DFT results

- bismuth solute at the Σ11[1-10](332) symmetrical tilt grain boundary in face-centered cubic copper, solute on the Cu site 0.7 Å away from the interface plane, boundary area of 1.20 nm² per solute atom: r2SCAN (remark: this method missed its lab check) E_seg vs. substitutional solute in bulk Cu (E_seg < 0: segregation favored) -0.70 eV